Computed values

compound  space group  system  functional  O–host binding energy for a single guest atom [eV]  effective volume of one added oxygen atom [Å3]  ΔM_tot of the cell on adding one O atom [Bohr magnetons]
Pd9GaSn2  I4mm, no. 107  interstitial oxygen (O_i)  r2SCAN  -0.15  11.0  0.00
TiAs  P63/mmc, no. 194  interstitial oxygen (O_i)  r2SCAN  1.10  9.6  0.00